A Ga atom (neighbours O at 1.89, 1.90, 2.00 and 2.13 Å; H at 1.64 Å; nearest metal Zn at 2.87 Å; 1.64 Å from the defect) at interstitial H (charge -1; as H on metal; nearest metals Ga at 1.6 Å, Zn at 1.8 Å, Zn at 2.5 Å, Ga at 2.6 Å and Zn at 2.7 Å) in amorphous InGaZnO4 (cooled at 3 K/ps) was studied in r²SCAN (remark: such values missed their lab check; a learned potential made the glass; usually not the lowest form at this charge), where its quadrupole coupling C_Q of ⁷¹Ga equals -9.3 MHz and its field-gradient asymmetry η equals 0.50.